Simulation summary

## α-quartz SiO$_2$(0001) with a geminal silanol coverage of 9.7 nm⁻² after HCl addition at 2.8 nm⁻², one impact of a neutral 50 eV Ar atom, incident along the normal, on a line that passes 1.88 Å from Cl 2.1 Å above the top and 0.48 Å from H 0.6 Å above the top, slab at 0 K
r2SCAN molecular dynamics results
remark: not checked against measurements; the slab is thin for this impact; one trajectory, not a mean
exit angle of the reflected Ar (from the normal): 23 degrees
scattering angle of the reflected Ar (from its incident direction): 157 degrees
exit angle of the HCl (loose before the impact) ejected from the front (from the normal, the lower of its 2 distinct values): 23 degrees
exit angle of the HCl (loose before the impact) ejected from the front (from the normal, the higher of its 2 distinct values): 43 degrees

## precursor complex in the gas-phase ligand metathesis of ScHCl$_2$ with SiH$_4$ giving ScH$_2$Cl and SiH$_3$Cl, singlet spin state
ωB97X-D3(BJ) results
Sc-Cl distance (bond that the reaction breaks): 2.29 Å
Sc-Cl Mayer bond order (bond that the reaction breaks): 1.03
Si-H distance (bond that the reaction breaks): 1.52 Å
Si-H Mayer bond order (bond that the reaction breaks): 0.72
Sc-H distance (bond that the reaction forms): 2.09 Å
Sc-H Mayer bond order (bond that the reaction forms): 0.23

## hydroxylated monoclinic ZrO2(-111), with 4.5 bridging OH per nm², surface O atom (bonded to 3 Zr, and to Si of the adsorbate; 1.1 Å below the adsorbate-free surface's top heavy atom) beside intact adsorbed SiH2(NHtBu)2, coverage 0.75 per nm²
HSE06 ΔSCF on r2SCAN+rVV10 geometries results
remark: its lab check passed, but had no case like this; a bond of the surface opens
core-level O 1s binding energy (from the vacuum level of the adsorbate-free surface, calibrated to one measured line): 535.29 eV
core-level O 1s binding-energy shift (relative to the substrate's own line): 0.66 eV

## the reactant complex of the gas-phase protolysis Mo(NH2)2Cl2 + NH3 → Mo(NH2)3Cl + HCl, triplet
PBE0-D3(BJ)//ωB97X-D3(BJ) results
remark: not checked against measurements
enthalpy at 298 K relative to the separated reactants: -121.2 kJ/mol

## 4H-silicon carbide, hydrogen–chlorine complex (H$_\text{i}$–Cl$_\text{C}$), k configuration on the C sublattice, M(q = +2) = 0 μ_B, M(q = +1) = 1 μ_B
r2SCAN meta-GGA results
remark: depends on the cell's size; such energies were too low in their lab check
vertical emission energy if radiative (electron capture at charge +2): 0.44 eV
vertical photoionization energy (electron release from charge +1): 1.48 eV
vertical emission energy if radiative (hole capture at charge +1): 1.13 eV
vertical photoionization energy (hole release from charge +2): 2.17 eV

## Rh(111) (clean surface), Cl atom (bonded to W) of intact adsorbed WCl5, θ = 1.01 nm⁻²
r2SCAN+rVV10 results
remark: includes a rearrangement of the slab; may be in another magnetic state; at best metastable, as a reacted form is lower
bond length Cl-W: 2.33 Å
height above the adsorbate-free surface's top heavy atom: 4.5 Å

## F/GaAs(110) with 22.2 F atoms nm⁻² adsorbed on the originally clean surface, reaction F(g) → F(surface), 1.35 nm² surface cell
rev-vdW-DF2//r2SCAN+rVV10 results
remark: r2SCAN+rVV10 missed its lab check on metals; a rebuilt layer, which a real surface needn't reach
mean reaction energy (from zero up to this coverage): -4.38 eV

## amorphous phase of In-Ga-Zn-O with 3:1:2 cation stoichiometry, In atom (with a share of the trapped electrons; neighbours O at 2.03, 2.13, 2.13, 2.30 and 2.40 Å; nearest metal In at 2.90 Å; 2.17 Å from the defect) at an O vacancy (charge 0; the missing O was bonded to 4 In; nearest metals In at 2.0 Å, In at 2.1 Å, In at 2.2 Å, In at 2.6 Å and Ga at 3.5 Å)
r2SCAN meta-GGA results
remark: such values missed their lab check, which had only other elements; a learned potential made the glass; includes a lasting rearrangement of the glass
quadrupole coupling C_Q of ¹¹⁵In: 293 MHz
field-gradient asymmetry η: 0.57

## 4H-SiC (P63mc) at a substitutional Zn doping level of 7.6×10²⁰/cm³ (1.56% of Si lattice sites), charge-neutral periodic doping, hexagonal site bonded to 4 carbon atoms, cell fixed to the undoped r2SCAN lattice, dopant site symmetry 3m, no spin-orbit interaction
HSE06 on r2SCAN geometries results
remark: not checked against measurements; another form is close in energy, and other methods may prefer it
band velocity relative to the undoped band's (corrected for the array's band folding, valence band, at the level that one hole per dopant would reach): 0.89
spectral weight kept by the unfolded band (valence band, at the level that one hole per dopant would reach): 69 %
share of the band on Zn (valence band, at the level that one hole per dopant would reach): 3.2 %
share of the band on the replaced atom before doping (valence band, at the level that one hole per dopant would reach): 0.4 %

## pristine (0001) facet of β-phase Si$_3$N$_4$, N atom (bonded to 2 C and Ta; one of 3 alike) of intact adsorbed Ta(NMe2)5, θ = 0.67 nm⁻²
r2SCAN ΔSCF on r2SCAN+rVV10 geometries results
remark: its lab check passed, but had no case like this; the surface is metastable, as it has a lower form; at best metastable, as a reacted form is lower
core-level N 1s binding energy (from the vacuum level of the adsorbate-free surface, calibrated to one measured line): 404.12 eV
core-level N 1s binding-energy shift (relative to the substrate's own line): 1.49 eV
initial-state part of the N 1s shift (relative to the substrate's own line): 1.64 eV
final-state (screening) part of the N 1s shift (relative to the substrate's own line): -0.15 eV

## alpha-gallium nitride, iron–calcium complex (Fe$_\text{Ga}$–Ca$_\text{Ga}$), charge -1, spin 5/2, about Cs symmetry, nucleus: Ga with 4 N at 1.95 to 1.96 Å, 3.16 Å from the atom with the most spin
r2SCAN on HSE06 geometries results
quadrupole coupling eQVzz/h of ⁶⁹Ga: 1.51 MHz
net spin on the atom (in its Voronoi cell): 0.009 electrons

## the reaction Cu(P(CH3)3)(acac)* → Cu(acac)* + P(CH3)3* on Al-terminated θ-CuAl2(001) precovered with 5.5 C2H5 per nm², 1.83 nm² cell, acac: acetylacetonate
optB88-vdW//rev-vdW-DF2 results
remark: the same calculation in rev-vdW-DF2 missed its lab check on clean surfaces' barriers; the surface itself rearranges; the layer rearranges into a higher form than its reference, and a lower one may exist; a lower path, on which other bonds change too, may exist; it binds differently on the clean surface; the clean surface's value is doubtful
energy of the transition state less that on the clean surface, both relative to the gas: 2.95 eV

## the reaction Ti(CH3)Cl3* + AlH3* → Ti(CH3)Cl2* + AlH3Cl* on Al-terminated Al3Ti(110)
RPBE//rev-vdW-DF2 results
activation barrier from the separately adsorbed reactants: 0.81 eV

## diamond(100)-(2×1), with one H on each dimer atom, after adsorbing 15.8 O per nm², reaction O(g) → O(surface), 1.01 nm² cell
r2SCAN+rVV10 results
remark: this method missed its lab check on metals
mean reaction energy (from zero up to this coverage): -4.54 eV

## amorphous GaZnO_x (Ga/Zn = 5/1), O atom (bonded to 2 Ga and 1 Zn; 3.47 Å from the defect) at an O vacancy (charge 0; the missing O was bonded to 3 Ga; nearest metals Ga at 1.6 Å, Ga at 1.7 Å, Ga at 2.3 Å, Ga at 3.2 Å and Ga at 3.3 Å)
HSE06 on r2SCAN geometries results
remark: such values missed their lab check; a learned potential made the glass; includes a lasting rearrangement of the glass; the sign means little, as η is near 1
quadrupole coupling C_Q of ¹⁷O: -4.40 MHz

## tetragonal STO, silver on the titanium site (Ag$_\text{Ti}$), charge -2, spin 1/2, about Ci symmetry, nucleus: O with 1 Ti at 1.76 Å, 1 Ag at 2.24 Å and 3 Sr at 2.50 to 3.01 Å, 2.24 Å from the atom with the most spin, mean of 2 alike
HSE06 hybrid DFT results
remark: some of the distortion may be the host's own
net p spin on the atom (in its PAW sphere): 0.009 electrons

## oxidative addition (OA) saddle point of the gas-phase reaction NiCl$_2$ + N$_2$H$_4$ → Ni(NH$_2$)$_2$Cl$_2$, singlet reaction channel
ωB97X-V results
remark: spin-contaminated
N-N distance (breaking bond): 2.29 Å
N-N Mayer bond order (breaking bond): 0.30
Ni-N distance (forming bond): 1.91 Å

## HZO (Pc), cobalt on the hafnium site (Co$_\text{Hf}$), polar orthorhombic phase, Hf and Zr in alternate (001) planes, charge +1, spin 1, about C1 symmetry, nucleus: O with 1 Co at 1.94 Å, 1 Hf at 2.07 Å and 1 Zr at 2.20 Å, 1.94 Å from the atom with the most spin
HSE06 hybrid DFT results
remark: a lower, rearranged state exists; the ground state is unsure
isotropic ¹⁷O hyperfine coupling a: -8.14 MHz
axial ¹⁷O hyperfine coupling b (A∥ = a + 2b): -7.67 MHz
quadrupole coupling eQVzz/h of ¹⁷O: -6.54 MHz
field-gradient asymmetry η: 0.31
net spin on the atom (in its Voronoi cell): 0.024 electrons
net s spin on the atom (in its PAW sphere): 0.002 electrons

## Si (Fd-3m), interstitial Ge at the perfect screw dislocation, Burgers vector 1/2⟨110⟩, line along ⟨110⟩, core structure: glide set, reconstructed with a double period, one defect per 15.4 Å of line
r2SCAN meta-GGA results
distance from Ge to its nearest atom (in the bulk, charge +2): 2.49 Å
Löwdin charge of Ge (in the bulk, charge +2): 0.24 e

## amorphous-phase Ga$_2$O$_3$, O atom (bonded to 3 Ga; 3.04 Å from the defect) at interstitial H (charge -1; as H on metal; nearest metals Ga at 1.5 Å, Ga at 2.4 Å, Ga at 3.1 Å, Ga at 3.2 Å and Ga at 3.3 Å)
LAK on r2SCAN geometries results
remark: such values missed their lab check; a learned potential made the glass; usually not the lowest form at this charge
quadrupole coupling C_Q of ¹⁷O: 5.18 MHz

## rhombohedral LAO (R$\bar{3}$c), interstitial silicon diffusion, path: the lowest for long-range travel, charge +4
GGA-PBEsol results
remark: rough, as the host's stress is far from linear; depends on the cell's size; a rival form or path lies close; not checked against measurements
migration volume (positive if pressure raises the barrier): 5.7 Å³
slope of the migration barrier with tensile biaxial strain in the (001) plane: 112 meV/%
slope of the migration barrier with tensile strain under uniaxial stress along [100] (minimum over orientations): -124 meV/%
slope of the migration barrier with tensile strain under uniaxial stress along [100] (maximum over orientations): 85 meV/%

## e⁻ + CuF(hexafluoroacetylacetonate) → CuF + rearranged hexafluoroacetylacetonate⁺ + 2 e⁻ in the gas phase, hfac: hexafluoroacetylacetonato
r2SCAN-D4//ωB97X-D3(BJ) results
remark: not checked against measurements
thermochemical threshold energy at 0 K: 13.77 eV

## amorphous In-Ga oxide (In:Ga = 1:5), 14 O atoms (those within 4 Å of the defect) at an O vacancy (charge +2; the missing O was bonded to 2 In and 2 Ga; nearest metals Ga at 1.7 Å, Ga at 2.2 Å, In at 2.5 Å, In at 2.9 Å and Ga at 3.1 Å)
r2SCAN meta-GGA results
remark: not checked against measurements; a learned potential made the glass; includes a lasting rearrangement of the glass; without the cell's charged background, about 0.2 eV higher per unit of positive charge
mean initial-state O 1s binding-energy shift (relative to the same atoms without the defect): 0.13 eV

## cristobalite-like GeSe2 (I-42d), interstitial Pd
r2SCAN+rVV10 with HSE06 band edges results
remark: a lower state may be missing; less sure for a partly filled d or f shell; a charge may not be stable
transition level above valence band (+2/+1): 0.10 eV
transition level below conduction band (+2/+1): 2.28 eV

## wurtzite AlN co-doped with Ca (8.33% of cation sites) and Ti (8.33% of cation sites), (0001)-oriented film at -1% epitaxial strain, biaxial, one Al$_{40}$Ca$_4$Ti$_4$N$_{48}$ special quasirandom structure, uniform switching through the hexagonal layered (h-BN-type) phase
r2SCAN+rVV10 results
remark: this method missed its lab check; real films switch at far lower fields
intrinsic coercive field from the path's steepest slope (forward): 36.9 MV/cm
intrinsic coercive field from the path's steepest slope (backward): 35.8 MV/cm

## β-ZrF4(100), ligand transfer F* + SiBr4 → Br* + SiFBr3, which hands Br to a top Zr atom (originally bonded to 6 F), 1.54 nm² cell
HSE06-D3(BJ)//r2SCAN+rVV10 results
remark: not checked against measurements; the product has a lower form
reaction energy (from the separated reactants to the separated products): 0.08 eV
desorption energy of the gaseous product: 0.77 eV

## reaction Ru(Me-amd)2(CO)2* → Ru(Me-amd)(CO)2* + Me-amd* on Al-terminated RuAl(100) precovered with 1.9 CH3CH(CH2)CH3 per nm², 1.61 nm² cell, Me-amd: N,N'-dimethylacetamidinate
harmonic transition-state theory on optB88-vdW//rev-vdW-DF2 results
remark: the same calculation in rev-vdW-DF2 missed its lab check on clean surfaces' barriers; the barrier may be far too high, as the path may not begin at the reactant's lowest pose; DFT didn't follow the whole path; may be too fast, as any rise to the separated fragments isn't counted
log10 of the forward rate constant in s⁻¹ (200 °C): 2.2
log10 of the forward rate constant in s⁻¹ (300 °C): 4.0
log10 of the forward rate constant in s⁻¹ (400 °C): 5.2
log10 of the reaction probability per collision from the gas (300 °C, if the layer doesn't block it): 0.0

## GaF$_3$(01$\bar{1}$2) slab at its fivefold-coordinated site, ligand transfer F* + Ga(CH3)3 → CH3* + GaF(CH3)2, which hands CH3 to a top Ga atom (originally bonded to 5 F), 2.01 nm² surface cell
HSE06-D3(BJ)//r2SCAN+rVV10 results
remark: not checked against measurements
reaction energy (from the separated reactants to the separated products): 0.23 eV
reaction energy (from the separated reactants to the adsorbed products, before desorption): -1.91 eV
desorption energy of the gaseous product: 2.14 eV

## a Ge vacancy near the interface of SiO2 on Si0.75Ge0.25(110) strained to Si, 4.8 Å into the Si0.75Ge0.25 from interface 1, at a site bonded to 1 Ge + 3 Si, Fermi level at the VBM of Si0.75Ge0.25, against Ge
HSE06 hybrid DFT results
remark: one site in one model; not checked against measurements
formation energy (charge +1): 3.77 eV
formation energy (charge -2): 4.53 eV

## amorphous phase of In-Ga-Zn-O with 2:1:1 cation stoichiometry, O atom (neighbours Ga at 1.85 Å (which has 5 O), Zn at 1.90 Å (4 O), In at 2.21 Å (6 O)), sample 8, generated by quenching, no defect introduced, smeared by 1 eV, energy axis anchored to the peak position measured for ZnO
r2SCAN with half a core hole results
remark: such values missed their lab check; a learned potential made the glass
onset of the O K-edge absorption (where the cross-section reaches 0.25 Mb): 531.95 eV
centroid of the O K-edge absorption (over 528 to 548 eV): 538.75 eV
peak energy of the O K-edge absorption (the only peak): 538.7 eV

## La/H co-substituted polar orthorhombic Hf$_{0.5}$Zr$_{0.5}$O$_2$, La at 3.12% of the cation sublattice and H at 1.56% of the anion sublattice, zero pressure, single Zr$_{16}$Hf$_{15}$LaO$_{63}$H SQS realization, lowest switching path found with all atoms free to move independently, 32 f.u.
r2SCAN meta-GGA results
remark: not checked against measurements
switching barrier: 61.6 meV per formula unit

## (001)Si/Al$_2$O$_3$ structure, O atom (bonded to 3 Al at 1.79 to 1.98 Å; 2.0 Å from the defect's centre; 2.5 Å into the amorphous Al2O3 from the interface) at an O vacancy (charge +2; 3.8 Å into the amorphous Al2O3 from the interface) in a stack
PBEsol ΔSCF on HSE06 geometries results
remark: atoms' shifts narrowly missed their lab check; one small model of the interface; includes a wider rearrangement of the stack; an unsure alignment; a final state kept from drawing electrons into an empty level
core-level O 1s binding-energy shift (relative to the same atom without the defect): 0.50 eV
initial-state part of the O 1s shift (relative to the same atom without the defect): 0.74 eV
final-state (screening) part of the O 1s shift (relative to the same atom without the defect): -0.24 eV